Calculated properties

compound; symmetry; theory; remark; result
MnV2O7; R-3; r2SCAN+U; -; "largest atomic moment 2.56 μB; magnetisation 0.00 T; lead of parallel spins over the best other order -1 meV per magnetic atom"
Dy6Ni16Ga7; Fm-3m; r2SCAN; 4f moments left out; "largest atomic moment 0.14 μB; magnetisation 0.05 T; size of the spin polarisation at Fermi level 5 %; lead of parallel spins over the best other order 6 meV per magnetic atom"